Simulation summary

Compound	Symmetry	System	Method	Remark	Result
silicon	Fd$\bar{3}$m	V replacing Si at a full screw dislocation, Burgers vector 1/2⟨110⟩, line along ⟨110⟩, core structure: glide set, reconstructed with a double period, one defect per 15.4 Å of line	dielectric-dependent r2SCAN hybrid on r2SCAN geometries	the same calculation in r2SCAN missed its lab check	binding energy to the dislocation in charge state -1 (positive = attractive) 0.94 eV
InMe3 adsorbed on bare amorphous HfO2	-	non-dissociative adsorption, θ = 0.84 nm⁻²	r2SCAN+rVV10	not checked against measurements; one small patch, and a learned potential made the glass; at best metastable, as a reacted form is lower in r2SCAN+rVV10	adsorbate binding energy E$_b$ (more negative = stronger binding) -1.87 eV
amorphous In-Ga-O with In:Ga = 1:5	-	O atom (bonded to 4 Ga; to 3 Ga without the defect; 3.79 Å from the defect) at interstitial H (charge -1; as a hydroxyl; nearest metals Ga at 2.5 Å, In at 2.7 Å, Ga at 2.7 Å, Ga at 2.9 Å and Ga at 2.9 Å)	LAK on r2SCAN geometries	such values missed their lab check; a learned potential made the glass; metals trap two of the electrons, and in HSE06 such forms are almost never as stable as charge +1	¹⁷O QCC (C_Q) 3.68 MHz
fluorinated rutile SnO$_2$(110) surface (4.7 terminal F/nm², 4.7 bridging F/nm²)	-	reacted MoO2Cl2 (turned into Cl2FMoO2 (with F from the slab, on F and Sn)), coverage 0.78 × 10¹⁴ cm⁻²	r2SCAN on r2SCAN+rVV10 geometries	other products may be lower	adsorption-induced vacuum level shift ΔE$_{vac}$ (relative to the surface without adsorbate) 0.20 eV
reaction CCC* → C2* + C* on Al-terminated D023-ZrAl3(110)	-	-	optB88-vdW//rev-vdW-DF2	not checked against measurements	reaction energy with each species adsorbed separately 1.35 eV
amorphous phase of In-Ga-Zn-O with 4:2:3 cation stoichiometry	-	O atom (bonded to 1 In, 1 Ga and 2 Zn; 3.51 Å from the defect) at an O vacancy (charge 0; the missing O was bonded to 2 In and 2 Zn; nearest metals Zn at 1.8 Å, In at 1.9 Å, Zn at 2.1 Å, In at 2.4 Å and Ga at 3.4 Å)	HSE06 on r2SCAN geometries	such values missed their lab check; a learned potential made the glass; the sign means little, as η is near 1	¹⁷O QCC (C_Q) -1.05 MHz
argutite (germanium dioxide)	-	W at the Ge position, q = +2, n$_{def}$ = 1 × 10²⁰ cm⁻³, no scattering by free carriers	PBEsol (partly with r2SCAN force constants) + T-matrix and Boltzmann transport	the same calculation in r2SCAN missed its lab check on dopants that give free carriers; rough, as a distortion around the defect is nearly unstable	average phonon-defect relaxation rate 1/τ at 1.5 THz, mass mismatch only 0.58 ns⁻¹; average phonon-defect relaxation rate 1/τ at 2 THz, mass mismatch only 2.4 ns⁻¹; average phonon-defect relaxation rate 1/τ at 3 THz, mass mismatch only 37 ns⁻¹; average phonon-defect relaxation rate 1/τ at 4 THz, mass mismatch only 120 ns⁻¹; average phonon-defect relaxation rate 1/τ at 6 THz, mass mismatch only 43 ns⁻¹; average phonon-defect relaxation rate 1/τ at 8 THz, mass mismatch only 28 ns⁻¹
HfZrO4	Pc	Al on Hf's site next to Ti on Hf's site, polar orthorhombic phase, Hf and Zr in alternate (001) planes, charge -2, spin 1/2, about C1 symmetry, nucleus: Ti with 6 O at 1.98 to 2.19 Å, part of the defect and with the most spin	PBEsol on HSE06 geometries	transition-metal guests' couplings missed their lab check; much of the isotropic part may be the PAW potential's error; the orbital term is left out, and may be large	isotropic HFCC of titanium-47 30.0 MHz
the reactant complex of the gas-phase protolysis Ta(NH2)F4 + NH3 → Ta(NH2)2F3 + HF	-	singlet	ωB97X-D3(BJ)	-	length of the Ta–F bond that is cleaved in the reaction 1.91 Å; Mayer bond order of the Ta–F bond broken in the reaction 0.97; length of the H–N bond that is cleaved in the reaction 1.02 Å; Mayer bond order of the H–N bond broken in the reaction 0.97; Ta-N internuclear distance for the bond formed in going from reactants to products 2.37 Å; Ta-N Mayer bond order (bond formed by the reaction) 0.37
SiHI$_3$* scission to SiI$_3$* + H* on Si-terminated ZrSi$_2$ (021) (axis convention c < a < b)	-	-	rev-vdW-DF2	this method missed its lab check; the path may rise further; only an estimate, as no saddle converged	E$_{TS}$ − E$_{IS}$, with the adsorbed reactant as initial state 0.13 eV; TS energy vs. gas-phase reactant -0.69 eV
clean wz-ZnO(10$\bar{1}$0) surface	-	Mo atom (in ClMoO2; bonded to 2 O and Cl, and to 2 O of the surface) of reacted MoO2Cl2 (split into ClMoO2 (on O and Zn) and Cl (on Zn)), coverage 0.75 × 10¹⁴ cm⁻²	PBEsol ΔSCF on r2SCAN+rVV10 geometries	its lab check passed, but had no case like this; its calibration, in a metal, may not carry over; other products may be lower; less sure, as electrons probably drifted into a level that the hole pulls down; functionals disagree widely; less sure for a transition metal in a compound	Mo 3d5/2 BE (vs. E$_{vac}$ of the adsorbate-free surface, one-point calibration to experiment) 236.68 eV
single Bi atom adsorbed on Zn(0001)	-	-	transition-state theory on RPBE with r2SCAN+rVV10's prefactor	the same calculation in r2SCAN+rVV10 missed its lab check on barriers	hop frequency per pathway in the easiest direction at 25 °C 2.3e+10 s⁻¹; hop frequency per pathway in the easiest direction at 100 °C 5.3e+10 s⁻¹
bare Cu(100)	-	ordered monolayer of the carboxylic acid C13H23F3O2 (R-COOH → RCOO* + ½ H2, R = 12,12,12-trifluorododecyl), 4.51 molecules per nm², 2 per cell	optB88-vdW on rev-vdW-DF2 geometries	not checked against measurements; noisy by about 0.05 eV	work function Φ of the uncoated substrate 4.85 eV
amorphous-phase Ta$_2$O$_5$	-	reaction Ta-O + H2S → Ta-SH + H-O of one molecule with one Ta-O bond, single 1.84 Å bond picked for low TS energy, attacked Ta 6-fold coordinated by O, leaving O 2-fold coordinated by Ta, bond angle at that O 141°	r2SCAN+rVV10	this method missed its lab check on reaction energies; a learned potential made the glass; other bonds change too; the search is unsure in glasses with a metal; the attacked bond doesn't fully break	G(products) − G(reactants) at 25 °C with each gas at 1 bar 1.15 eV; G(products) − G(reactants) at 400 °C with each gas at 1 bar 1.81 eV; G(products) − G(reactants) at 900 °C with each gas at 1 bar 2.63 eV
IGZO	R3m	cleavage fracture on (0001) planes, cation-ordered R3m, cut at an interlayer spacing of 1.96 Å, O termination opposite Ga plus O termination	PBEsol on rescaled r2SCAN geometries	not checked against measurements	peak cohesive stress in unrelaxed cleavage, approximated by the stress at r2SCAN's peak-stress opening 26.2 GPa
Mg in place of one Si atom 1.6 Å below the Ni/Si-terminated NiSi(010) surface	-	axes b < a < c	RPBE on rescaled rev-vdW-DF2 geometries	the same calculation in rev-vdW-DF2 missed its lab check on pure metals	reaction energy ΔE for host + Mg(s) → Mg-substituted host + Si(s) 0.78 eV; energy of the impurity at this site relative to the same kind of site 5.0 Å deep (negative means more stable here) 0.03 eV